With MS0, we obtain for neutral V_Sn in Y2MnSnO6 [R3, no. 146] (supercell of 40 atoms) a total spin magnetic moment of the cell of 16 μB and a largest atomic spin magnetic moment of 4.277 μB. With LAK, we obtain for neutral V_Sb in Al7P4Sb3 [R3, no. 146] (supercell of 42 atoms) a total spin magnetic moment of the cell of 1 μB and a largest atomic spin magnetic moment of 0.101 μB. With r2SCAN+rVV10, we obtain for Fe_Ge in GeAs2Te4 [R-3m, no. 166] (1 out of 4) a total spin magnetic moment of the cell of 4 μB and a largest atomic spin magnetic moment of 3.307 μB. Calculations on neutral V_P (site 4 of 4) in InAl2P3 [R3, no. 146] (supercell of 48 atoms) with optB86b-vdW yield a total spin magnetic moment of the cell of 0.997 μB and a largest atomic spin magnetic moment of 0.047 μB. Calculations on P substituting for Sb (site 1 of 3) in Ca2TiPd3Sb4 [C222] (1 in 12) with MS-B86bl (remark: doubtful) yield a total spin magnetic moment of the cell of 1.337 μB and a largest atomic spin magnetic moment of 0.434 μB. With HISS, we obtain for neutral Vac_Hf in Ba3Hf2VO9 [P-3m1, no. 164] (supercell of 30 atoms) a total spin magnetic moment of the cell of 2 μB and a largest atomic spin magnetic moment of 0.648 μB. Calculations on Ir_Ta in Ba3SrTa2O9 [P-3m1, no. 164] (1 out of 4) with AM05 yield a total spin magnetic moment of the cell of 2 μB and a largest atomic spin magnetic moment of 1.070 μB. Calculations on neutral H_i in ordered Ba0.5Sr0.5Al2O4 [Imm2, no. 44] (supercell of 28 atoms) with TM yield a total spin magnetic moment of the cell of 0.958 μB and a largest atomic spin magnetic moment of 0.124 μB. Calculations on a neutral F interstitial in ferroelectric LiNbO3 [R3c] (40-atom cell) with GGA-PBEsol yield a total spin magnetic moment of the cell of 1 μB and a largest atomic spin magnetic moment of 0.378 μB. Calculations on Al_Hg in CuHgF5 [P-1, no. 2] (1 out of 4) with r²SCAN yield a total spin magnetic moment of the cell of 1 μB and a largest atomic spin magnetic moment of 1.115 μB. With r²SCAN, we obtain for P_O (5-fold site) in orthorhombic LaScO3 [Pnma, no. 62] (with 4.17% phosphorus) a total spin magnetic moment of the cell of 1 μB and a largest atomic spin magnetic moment of 0.449 μB. Calculations on Na_Ca in CaLa2HfO6 [P2_1/c, no. 14] (1 out of 4) with r2SCAN+D3(BJ)-ATM yield a total spin magnetic moment of the cell of 1 μB and a largest atomic spin magnetic moment of 0.078 μB. Calculations on Ga_Fe in Na2FeSe2 [Ibam, no. 72] (1 out of 6) with r²SCAN (remark: not the ground state) yield a total spin magnetic moment of the cell of 19 μB and a largest atomic spin magnetic moment of 3.377 μB. With TASK, we obtain for I_Cl (site 2 of 3) in K2MnHgCl6 [P-1, no. 2] (1 out of 18) (remark: not the ground state) a total spin magnetic moment of the cell of 15 μB and a largest atomic spin magnetic moment of 4.603 μB. With r²SCAN, we obtain for Cr_V in palmierite-type Ba3V2O8 (1 out of 4) a total spin magnetic moment of the cell of 1 μB and a largest atomic spin magnetic moment of 0.987 μB. With GGA-PBEsol, we obtain for Mn_Cu (next to 10 Cu and 2 Ti) in TiCu8 [I4/mmm, no. 139] (1 out of 24) (remark: doubtful) a total spin magnetic moment of the cell of 0.592 μB.